niobium sulfide NbS in P-3m1, no. 164, In atom occupying a Nb lattice site (InNb), substitution level 1/18 by r²SCAN+D3(BJ)-ATM+SOC -> density of states within about 0.4 eV of the Fermi level 0.557 states/eV per atom